Calculated properties

- CH3CH2I* → CH2CH2I* + H* on Mo(110), 1.1 C6H5CH3 per nm² precoverage, 1.75 nm² cell: rev-vdW-DF2 (remark: this method missed its lab check on clean surfaces' barriers; the path may rise further; only an estimate, as no saddle converged; further bonds break past the saddle; the top lies below the separated reactants or products) Ea from the adsorbed reactant 0.13 eV
- the aqueous cleavage of the Si-O bond of Si(OH)-O at a corner of the cage Si4O6, whose other corners bear H (a cluster model of SiO2) by H3PO4, 3 further explicit waters, etchant at 1 mol/L, associative path: r2SCAN-D4/SMD//B3LYP-D4 (remark: this method missed its lab check) free energy of the pre-reaction complex with respect to the isolated reactants at 25 °C 9.0 kJ/mol, G(TS1) − G(separated reactants) for Si–O formation at 25 °C 34.1 kJ/mol, free energy ΔG of the reaction intermediate referenced to infinitely separated reactants (adduct, 25 °C) 23.7 kJ/mol, Gibbs energy of the Si–O cleavage/H-transfer transition state TS2 at 25 °C relative to the reactants at infinite separation 43.2 kJ/mol, free energy of the product complex with respect to the isolated reactants at 25 °C -58.8 kJ/mol
- a-GaZnO (Ga:Zn = 2:1), O atom (bonded to 3 Ga and 1 Zn; 2.58 Å from the defect) at an O vacancy holding one H (charge +1; as H on metal; the missing O was bonded to 3 Ga; nearest metals Ga at 1.7 Å, Ga at 2.1 Å, Ga at 3.0 Å, Ga at 3.0 Å and Zn at 3.1 Å): HSE06 on r2SCAN geometries (remark: such values missed their lab check; a learned potential made the glass; the sign means little, as η is near 1) ¹⁷O quadrupolar coupling constant C_Q 2.83 MHz
- Cl-adsorbed Au(100) (θ = 3.0 Cl/nm², initially adsorbate-free surface), reaction HCl(g) → Cl(surface) + 1/2 H2(g), 1.34 nm² cell: rev-vdW-DF2//r2SCAN+rVV10 (remark: r2SCAN+rVV10 missed its lab check) mean differential reaction energy over the range from zero to this coverage -0.45 eV
- Ni2Al3 in #164, vacancy-mediated Ga diffusion, on Al's site, paired with a vacancy of Al, rich limits set by the pure elements or spontaneous vacancies, ignoring other compounds: DFT (r2SCAN) (remark: this method missed its lab check; an upper bound; diffusion in real samples may be far faster) Ea for diffusion, equilibrium cv, Ni-rich 2.88 eV, Ea for diffusion, equilibrium cv, Al-rich 3.95 eV
- NH3 on EtCp-precovered Rh(211) (1.7 EtCp/nm²), 1.78 nm² cell: r2SCAN+rVV10//rev-vdW-DF2 (remark: the same calculation in rev-vdW-DF2 missed its lab check on clean surfaces; the slab's lower magnetic state isn't used; the clean surface's cell may differ in width) shift in adsorption energy vs. the clean surface (positive if weaker) 0.23 eV
- reaction Ru(C2H5)Cp(CO)2* → Ru(C2H5)(CO)2* + (Cp)* on Ru(10-15) precovered with 8.9 NH per nm², 1.69 nm² cell: optB88-vdW//rev-vdW-DF2 (remark: the same calculation in rev-vdW-DF2 missed its lab check on clean surfaces' barriers; the barrier may be too high, as the path starts above the reactants' lowest state; only an estimate, as no saddle converged; it binds differently on the clean surface; the clean surface's value is doubtful) change in transition-state energy from the clean surface, with both energies relative to the gas 3.64 eV
- two-step thermal ALD of PtSi on the Si termination of PtSi(011) (axis convention b < a < c) with the PtF6 half-cycle followed by the Si3H8 half-cycle, doses: 10 Pa for 2 s then 100 Pa for 10 s, with 5 s purges: a mean-field microkinetic model on RPBE//rev-vdW-DF2 (worse than guessing on published processes) (remark: this model missed its lab check; some by-products' volatility is assumed; saturation is unsure, as dense layers rebuild the surface; self-limited growth, off the film's composition) net Si growth per cycle at 400 °C 0.057 atoms/nm²
- 4H-SiC in P63mc, N on C's site next to O on C's site, 4H polytype, charge -1, C1 symmetry, atom: the defect's O, with 2 Si as neighbours: DFT (r2SCAN) Si–O–Si valence angle 136 deg
- amorphous SiO2 with 4.1 OH/nm², band of the antisymmetric deformation of CH3 bonded to C (mixed with the scissor of CH2 bonded to two C; 2 modes per cell) at the reacting site after the step O-H* + O-Si(nPr)Cl2* → (O)2Si(nPr)Cl* + HCl (earlier: Si(nPr)Cl3 binds at O-H and loses Cl as HCl), 1.5 nm² cell: r2SCAN+rVV10 (remark: such values missed their lab check in r2SCAN+rVV10; one small patch, and a learned potential made the glass; the product may have lower forms) intensity-weighted average harmonic wavenumber 1492 cm⁻¹, ω_harm (D in place of H) 1081 cm⁻¹
- bare h-La2O3(0001) slab, reaction La* + SiF4(g) → [1 Si in La's place, with 1 F adsorbed]* + LaF3(g) at a top La atom (originally bonded to 6 O), 1.20 nm² cell: rev-vdW-DF2//r2SCAN+rVV10 (remark: not checked against measurements) reaction energy of the conversion 0.60 eV
- a-InGaO (In:Ga = 1:5), In atom (bonded to 6 O; 3.60 Å from the defect) at interstitial H (charge -1; as H on metal; nearest metals Ga at 1.5 Å, In at 2.3 Å, Ga at 2.3 Å, Ga at 3.5 Å and Ga at 3.5 Å): DFT (r2SCAN) (remark: not checked against measurements; a learned potential made the glass; usually not the lowest form at this charge; includes a lasting rearrangement of the glass; without the cell's charged background, about 0.2 eV higher per unit of positive charge; with the core hole its sign may differ) initial-state contribution to the In 1s binding energy shift from the average over In atoms in the defect-free film -0.66 eV, initial-state indium 1s core-electron binding energy minus that of the same atom without the defect -0.08 eV
- iridium in #225, random substitution of iridium by vanadium, 12.0 per 100 lattice sites: DFT-PBEsol typical spacing from one vanadium atom to the closest other vanadium atom 2.80 Å, typical nearest-neighbor distance from V to Ir 2.62 Å, typical spacing from one iridium atom to the closest other iridium atom 2.66 Å
- thermal ALD of NiSi on Ni/Si-terminated NiSi(010) (axes b < a < c) from Ni(CH2CHCH2)Cp, then Si2Cl6, then H2, doses: 10 Pa for 2 s then 100 Pa for 10 s then 100 Pa for 10 s, with 5 s purges: a mean-field microkinetic model on r2SCAN+rVV10//rev-vdW-DF2 (worse than guessing on published processes) (remark: this model missed its lab check; growth from the precursor alone may be false; the precursor already loosens a ligand as it lands; the model has no sink for the precursor's carbon, so any that stays limits growth; saturation is unsure, as dense layers rebuild the surface; self-limited growth, off the film's composition, with solid C favoured; not yet steady) net Ni growth per cycle at 200 °C 1.1 atoms/nm², net Si growth per cycle at 200 °C 0.00 atoms/nm²
- wurtzite AlN with 4.17% Fe on the cation sublattice, stress-free, one quasi-random Al46Fe2N48 cell, lowest unconstrained path found for polarization reversal in 48 formula units: DFT (LDA) (remark: not checked against measurements) energy barrier to polarisation reversal, ΔEb 94.2 meV per formula unit
- Zn2SnO4 (P4122), with 12.5% of Zn replaced by Al (3.1 × 10^21 cm^-3), periodic array of neutral dopants, site beside 6 O, at the undoped r2SCAN lattice, no spin-orbit coupling: DFT (r2SCAN) (remark: the same calculation in HSE06 missed its lab check) band-filling shift of the absorption edge for as many electrons in the rigid bands of the dopant-free host 1.912 eV, rigid-band conductivity effective mass of the pure host at the same free-electron density 0.591 m_0, unscreened Drude plasma frequency of the pure host with equivalent rigid-band electron doping 2.68 eV